Al8 N1 P7 (space group P-4m2, tetragonal) | AM05 | orientationally averaged effective hole mass (harmonic average) 0.487 m_0
As1 B5 N4 (space group I-4m2, tetragonal) | SOGGA | volume 7.1 A^3/atom